Simulation summary

Pmc21 AlGaN2(010) [wurtzite (10-10)] on P2/c InTaO4(010) / r²SCAN+rVV10 / ideal work of separation 2.09 J/m2 / shortest interfacial contact distance 1.96 Å / interface dipole barrier 0.35 eV
cubic CdS(110) on an InGaP2(100) [zincblende (110)] substrate / r²SCAN+rVV10 with dielectric-dependent hybrid r²SCAN band edges (remark: not checked against measurements) / ΔEv (CdS relative to InGaP2) -1.27 eV / ΔEc (CdS relative to InGaP2) -0.56 eV
Te2SO7(010) with a tetragonal GeO2(100) overlayer / r²SCAN+rVV10 / ideal work of separation 0.29 J/m2 / shortest interfacial contact distance 2.12 Å / interface dipole barrier 1.39 eV
LaGa2(10-12) on a NdSe2(100) substrate / r²SCAN+rVV10 with HSE06 band edges (remark: this method failed a lab check: a barrier's change between two metals on one substrate; 4f levels left out) / n-type Schottky barrier -0.08 eV / p-type Schottky barrier 0.52 eV
TiGe2(111) with a ThP(100) overlayer / r²SCAN+rVV10 / ideal work of separation 1.53 J/m2 / shortest interfacial contact distance 2.46 Å / contact potential difference -1.52 eV
N substituting for Si at the MoSi2(110)/Si(001) interface, 1.12 × 10¹⁴ atoms per square centimeter / HSE (remark: another sort of site lies lower; a coarse k-mesh; an idealized interface; the same calculation in r2SCAN failed its lab check) / change in the conduction-band Schottky barrier with dopant segregation (doped − undoped) -0.07 eV
single-layer WS2–a-La0.8Nb0.2O1.7 interface / dielectric-dependent PBE0 (remark: a learned potential made the glass; this method failed its lab check) / theoretical dielectric film band gap (Eg) 5.429 eV
GaN–a-Hf0.8B0.2O1.9 interface / r²SCAN with hybrid band edges (remark: a learned potential made the glass; this method failed a lab check: barrier for electrons) / ΔEc (barrier for electrons) 2.067 eV
CdTe(100) on an InSb(100) substrate, fit 2 / r²SCAN+rVV10 with dielectric-dependent hybrid r²SCAN band edges (remark: this method missed its lab check) / ΔEc (CdTe relative to InSb) 0.93 eV
InGaP2(001) [zincblende (100)] on a ZnSe(100) substrate, fit 2 / r²SCAN+rVV10 (remark: not checked against measurements) / ΔEv (InGaP2 relative to ZnSe) 0.05 eV / ΔEc (InGaP2 relative to ZnSe) -0.34 eV
Mo2B(101) on a Nb2O5(100) substrate / r²SCAN+rVV10 with HSE06 band edges (remark: this method failed a lab check: a barrier's change between two metals on one substrate) / n-type Schottky barrier 0.58 eV / p-type Schottky barrier 3.53 eV
crystalline Hf3Re gate on a-HfO2, with 2 interfacial O atoms per nm² / r²SCAN with HSE06 band edges (remark: a learned potential made the glass; doubtful) / p-type Schottky barrier 4.433 eV